Task: estimate the r2SCAN+rVV10+SOC result for the (1 1 0) BaCd2 surface [Imma] (slab thickness = 11.0 Å).
Answer: work function 2.94 eV

Task: estimate the DFT (PBEsol) result for the (0 1 0) PdAuBi4 surface [P21/c] (slab thickness = 10.2 Å) (remark: doubtful: this method may have relaxed the cell to another structure than the given one).
Answer: work function 3.92 eV

Task: estimate the HISS result for the (1 1 0) LuZn2 surface [Imma] (slab thickness = 3.7 Å).
Answer: work function 3.49 eV

Q: What does SG4 give for the (0001) Pd3Te2 surface [R32] (slab thickness = 10.6 Å)?
A: The work function is 4.90 eV.